DFT results

Sr2NbWO5N (Pmmm) / rev-vdW-DF2 / density: 7.04 g/cm³ / density of states at the Fermi energy: 0.20 per eV per atom